First-principles data

formula & space group & system & method & remark & change in rigid work of separation per Mn atom relative to the pure crystal [eV] & σ$_{max}$ of the rigid traction–separation curve (estimated at the r²SCAN peak position) [GPa] & relative change in peak traction compared with the pure crystal, estimated at the r2SCAN peak opening [%] \\
\hline
TaN & P-6m2, #187 & cleavage through a sheet of Mn on Ta sites in the (10-10) plane, WC-type structure, 2.95 Mn per nm² or 1 per 4 primitive cells of the plane, neutral cell, cut between atomic planes 1.70 Å apart, with N outermost on one side and Ta on the other & r²SCAN+rVV10 on r²SCAN geometries & not checked against measurements; r2SCAN probably overstates the clean faces' magnetism & -2.46 & 52.7 & -18.9 \\